CaAsP2 [P-1] by DFT (PBEsol) → lowest optical phonon at the zone centre (negative if imaginary) 65.13 cm⁻¹
Nb3N2(10-11) [R-3c, no. 167], 6.5 Å thin film by HSE06 hybrid DFT → work function 3.2 eV